First-principles data

- Ni3AgInBi (space group P3m1): PBEsol ρ_0λ along c 19.12 10⁻¹⁶ Ω m²
- LaCu2Ge2 (space group I4/mmm): PBEsol ρ_0λ along c 12.58 10⁻¹⁶ Ω m²
- PtCoAl (space group P3m1): PBE (remark: doubtful) ρ_0λ along c 22.44 10⁻¹⁶ Ω m²
- MgRhGe3 (space group I4mm): PBEsol ρ_0λ along c 33.35 10⁻¹⁶ Ω m²
- TaSe2 (space group P63/mmc), at 1 GPa: PBE+D3(BJ) ρ_0λ along c 48.51 10⁻¹⁶ Ω m²
- CoIrAl2 (space group P4/mmm), cell parameters taken from CoAgAl2: PBEsol ρ_0λ along c 7.021 10⁻¹⁶ Ω m²
- TaAl (space group P4/mmm): r²SCAN ρ_0λ along c 9.264 10⁻¹⁶ Ω m²
- HfNb2N3 (space group I4/mmm), on the lattice of HfZr2N3: PBE ρ_0λ along c 208.3 10⁻¹⁶ Ω m²
- YAl2Si2 (space group P-3m1): PBEsol (remark: doubtful) ρ_0λ along c 93.46 10⁻¹⁶ Ω m²
- hexagonal close-packed elemental thallium: PBE ρ_0λ along c 9.202 10⁻¹⁶ Ω m²
- ZrSeTe (space group P3m1), on the lattice of PtSeTe: PBE+D3(BJ) ρ_0λ along c 56.81 10⁻¹⁶ Ω m²
- Hf2Au (space group I4/mmm): PBEsol (remark: doubtful) ρ_0λ along c 20.75 10⁻¹⁶ Ω m²
- anti-CdI2-type dititanium monoxide: PBEsol ρ_0λ along c 10.56 10⁻¹⁶ Ω m²
- MoNb (space group P4/mmm), cell parameters taken from MoNi: PBE ρ_0λ along c 3.082 10⁻¹⁶ Ω m²
- LuNi2B2C (lutetium nickel borocarbide) (space group I4/mmm): PBEsol ρ_0λ along c 9.989 10⁻¹⁶ Ω m²
- AgCuAl2 (space group R3m): PBE ρ_0λ along c 10.33 10⁻¹⁶ Ω m²
- TaTiWC3 (space group I4mm): PBE ρ_0λ along c 23.46 10⁻¹⁶ Ω m²
- HfTiC2 (space group R-3m): PBE ρ_0λ along c 23.44 10⁻¹⁶ Ω m²
- LaPt2B2C (space group I4/mmm): PBE ρ_0λ along c 10.88 10⁻¹⁶ Ω m²
- CuNi (space group P-6m2): PBEsol ρ_0λ along c 10.55 10⁻¹⁶ Ω m²
- CaCu2P2 (space group I4/mmm): PBEsol ρ_0λ along c 16.80 10⁻¹⁶ Ω m²
- Ni2In3 (space group P-3m1): PBE ρ_0λ along c 19.41 10⁻¹⁶ Ω m²
- HfCo2Si2 (space group I4/mmm): PBEsol ρ_0λ along c 8.159 10⁻¹⁶ Ω m²
- HfTaVC2 (space group R3m): PBEsol ρ_0λ along c 22.26 10⁻¹⁶ Ω m²
- Nb2MoN3 (space group P-6m2): PBEsol ρ_0λ along c 16.56 10⁻¹⁶ Ω m²
- hexagonal close-packed elemental magnesium, under 1 GPa: PBE ρ_0λ along c 8.908 10⁻¹⁶ Ω m²
- RuNiCu (space group P3m1): PBEsol ρ_0λ along c 9.000 10⁻¹⁶ Ω m²
- Pt2Ge3 (space group P-3m1): PBE ρ_0λ along c 12.54 10⁻¹⁶ Ω m²
- 1T-TiTe2 (space group P-3m1): PBE+D3(BJ) ρ_0λ along c 47.77 10⁻¹⁶ Ω m²
- WMo3 (space group P4/mmm): PBEsol ρ_0λ along c 6.849 10⁻¹⁶ Ω m²
- Hf2NbC2N (space group P3m1): PBE ρ_0λ along c 21.77 10⁻¹⁶ Ω m²
- SrCo2Ge2 (space group I4/mmm): PBEsol ρ_0λ along c 16.22 10⁻¹⁶ Ω m²